DFT results

Calculations on Cd3ZnSe4 [#6] (under uniaxial strain of +1.6% in the [100] direction) with Stillinger-Weber (force field) yield an energy relative to the unstrained cell of 1.902 meV/atom and a uniaxial stress, positive in tension of 1.435 GPa.
With MACE-MPA-0 (machine-learned potential), we obtain for Cd2SnGeO6 [#146] (under biaxial strain of +2.4% in the (0001) plane, other dimensions fixed) an energy relative to the unstrained cell of 16.11 meV/atom and a mean in-plane stress, positive in tension of 8.035 GPa.